DFT results

1. ferroelectric orthorhombic ZrO₂, interstitial Co: hybrid DFT (HSE06) (remark: a lower state may be missing; less sure for a partly filled d or f shell; the host's gap may be too narrow; this method missed its lab check) acceptor ionization energy (-/0) 5.14 eV, E_c − ε(-/0) 0.39 eV
2. La-doped wurtzite Al₀.₈₃Sc₀.₁₇N with La on 2.08% of cation sites, zero stress, one Al₃₉Sc₈LaN₄₈ special quasirandom structure (SQS), single-domain: DFT-LDA (remark: not checked against measurements) elastic constant C11 328 GPa, elastic constant C12 148 GPa, elastic constant C13 130 GPa, elastic constant C33 263 GPa, elastic constant C44 96 GPa
3. gaseous Cu(iPr-amd), name: (N,N'-diisopropylacetamidinato)copper: ωB97M-V//ωB97X-D3(BJ) (remark: not checked against measurements) AEA with rearrangement upon electron attachment 0.80 eV
4. zincite (ZnO), Sb-on-Zn substitution, charge +2, spin 1/2, about C3v symmetry, nucleus: O with 4 Zn at 1.97 to 2.05 Å, 3.11 Å from the atom with the most spin: PBEsol on HSE06 geometries (remark: this charge is never the stable one) ¹⁷O isotropic hyperfine coupling constant -9.13 MHz, anisotropic part b of the ¹⁷O hyperfine interaction (A∥ = a_iso + 2b) -2.92 MHz, eQV_zz/h at the ¹⁷O nucleus 0.37 MHz, Voronoi atomic spin population ρ 0.020 electrons